DFT results

β-Si3N4(0001) surface terminated with 6.0 NH2 and 6.0 NH per nm², band of the N-H stretch of hydrogen-bonded NH2 bonded to Si (the higher in wavenumber of 2 such; one mode per cell) at the reacting site after the step N-HfCl(NH2)2* + NH3 → N-Hf(NH2)3* + HCl (earlier: HfCl4 binds at N-H and loses Cl as HCl, then NH3 replaces the grafted group's Cl with NH2, releasing HCl (twice)), 1.5 nm² cell by r2SCAN+rVV10 (remark: such values missed their lab check in r2SCAN+rVV10; the product may have lower forms; rough for a hydrogen-bonded group) -> anharmonic wavenumber (Morse estimate) 3154 cm-1